Computed values

ordered MoS1.2Se0.8 (Cm) by HSE06+D3(BJ) (remark: doubtful: it includes the strain energy of another functional's geometry) => energy of formation -0.93 eV/atom
ZrSnSe4 (P2/c) by DFT-r2SCAN (remark: doubtful: it includes the strain energy of another functional's geometry) => energy of formation -0.95 eV/atom
Ga8NAs7 (R3) by DFT-r2SCAN => energy of formation -0.23 eV/atom
BiSb3O2S4 (Cm) by SevenNet-0 (machine-learned potential) => energy of formation -0.60 eV/atom
cesium hexafluorotitanate (Fm-3m) by DFT-r2SCAN => energy of formation -3.55 eV/atom
Ag3Cu (R-3m) by DFT-HSE06 (remark: doubtful: it includes the strain energy of another functional's geometry) => energy of formation 0.07 eV/atom
Zr2TaGe2 (P4/mbm) by r²SCAN+SOC => energy of formation -0.79 eV/atom
Eu3Bi2S4F4 (I4/mmm) by SevenNet-0 (machine-learned potential) (remark: doubtful: it includes the strain energy of another functional's geometry) => energy of formation -2.24 eV/atom
Sr2Cu3S2O3 (Imm2) by DFT-PBEsol => energy of formation -1.15 eV/atom
Mg5NiZn4 (P4/mmm) by MS-PBEl (remark: doubtful: it includes the strain energy of another functional's geometry) => energy of formation -0.09 eV/atom
CdNbVO6 (Amm2) by DFT-HSE06 => energy of formation -2.25 eV/atom
ordered HfSe1.25Te0.75 (Pm), two-dimensional structure, 1 layer by r²SCAN+D3(BJ) => energy of formation -1.24 eV/atom
sodium tin bromide (Cmc21) by DFT-HSE06 (remark: doubtful: it includes the strain energy of another functional's geometry) => energy of formation -1.18 eV/atom
Zn4Ge4TeSe3 (P3m1) by vdW-DF3-opt2 => energy of formation -0.04 eV/atom
Hf2Zr2VN5 (C2/m) by PET-OMat-S (machine-learned potential) => energy of formation -1.64 eV/atom
CeHg (Pm-3m) by SOGGA => energy of formation -0.25 eV/atom
Y4CSn2 (I4/mmm) by SG4 (remark: doubtful: it includes the strain energy of another functional's geometry) => energy of formation -0.75 eV/atom
Y3Cu4Si2 (C2/m) by PET-OMAD-S (machine-learned potential) => energy of formation -0.52 eV/atom
Ca3Sn (P63/mmc) by DFT-HSE06 (remark: doubtful: it includes the strain energy of another functional's geometry) => energy of formation -0.47 eV/atom
BaInGa2Ge (C2) by AM05 (remark: doubtful: it includes the strain energy of another functional's geometry) => energy of formation -0.42 eV/atom
CsCl-type SmRh by DFT-r2SCAN (remark: doubtful: it includes the strain energy of another functional's geometry) => energy of formation -0.44 eV/atom
Sr4Sn2Bi5 (P2/m) by MACE-MPA-0 (machine-learned potential) => energy of formation -0.60 eV/atom
ordered Si0.5Sn0.375Ge0.125 (P-43m) by DFT-r2SCAN => energy of formation 0.14 eV/atom
HfAu5 (Cmmm) by vdW-DF-C09 (remark: doubtful: it includes the strain energy of another functional's geometry) => energy of formation -0.28 eV/atom